Simulation summary

Calculations on Br3 I1 Th1 (C2/m) with r²SCAN+rVV10 yield a hole eff. mass (b direction) of 1.1 m_e, an effective mass of holes at 2° to the a-axis of 1.2 m_e and a mh at 2° to the (001) plane normal of 3.7 m_e.
Calculations on Cu1 In5 Sr1 (P4/mmm) with r²SCAN yield a shear modulus of 16.0 GPa, an elastic modulus of 43.0 GPa, a Poisson's ratio ν of 0.35, a theoretical density of 6.91 g/cm3, an inverse volume compressibility of 46.9 GPa and a Ranganathan–Ostoja-Starzewski anisotropy index of 1.5.
With r²SCAN+rVV10, we obtain for C34H44 (P-1) an average net Bader charge per C atom of -0.01 e and an average net Bader charge per H atom of 0.01 e.
Calculations on Ga3 Rh1 (P42/mnm) with r²SCAN yield a real part of the dielectric function at 633 nm of 18 and an imaginary part of the dielectric constant at a wavelength of 633 nm of 23.
With r²SCAN+rVV10, we obtain for CdC12N2H10Br2 (P-1) a 2p-projected electron count per N site in the occupied bands of 3.6, a normalized first moment of the occupied N 2p projected density of states about the VBM of -4.32 eV, a 1s-projected electron count per H site in the occupied bands of 0.7, a normalized first moment of the occupied H 1s projected density of states about the VBM of -5.89 eV, a 4d-projected electron count per Cd site in the occupied bands of 10 and a normalized first moment of the occupied Cd 4d projected density of states about the VBM of -6.81 eV.
Calculations on C9H16B10N2 (P-1) with r²SCAN+rVV10 yield an average atomic basin volume of carbon from Bader analysis of 10.8 Å³, an average atomic basin volume of hydrogen from Bader analysis of 9.0 Å³, an average atomic basin volume of boron from Bader analysis of 5.4 Å³ and an average atomic basin volume of nitrogen from Bader analysis of 14.7 Å³.
With HSE, we obtain for C22H16CuN10O6 (P-1) a calculated band gap Eg of 3.1 eV.
With r²SCAN, we obtain for Au1 S1 Zr3 (Cmcm) a shear modulus of 44.8 GPa, an elastic modulus of 121 GPa, a Poisson's ratio ν of 0.35, a theoretical density of 8.28 g/cm3, an inverse volume compressibility of 133 GPa and a Ranganathan–Ostoja-Starzewski anisotropy index of 1.1.
Calculations on RbMgCdF6 (C2/m) with r²SCAN yield a calculated minimum vertical gap between the valence and conduction bands of 0.57 eV.
With r²SCAN, we obtain for Ir1 Y1 Zn1 (P-62m) a lightness (L*) of 80, an a* coordinate in CIELAB color space of 2, a colour coordinate b* of 0.00 and a C* of 2.
With r²SCAN, we obtain for Ga4 Pd3 Sr2 Zn1 (P-4m2) an elastic stiffness C11 of 117 GPa, an elastic stiffness C12 of 49.0 GPa, an elastic stiffness C13 of 72.8 GPa, an elastic stiffness C33 of 102 GPa, an elastic stiffness C44 of 27.0 GPa and an elastic stiffness C66 of 11.7 GPa.
With r²SCAN+U, we obtain for F6 Ni1 Y1 (P-1) an average atomic basin volume of yttrium from Bader analysis of 12.6 Å³, an average atomic basin volume of nickel from Bader analysis of 6.9 Å³ and an average atomic basin volume of fluorine from Bader analysis of 14.8 Å³.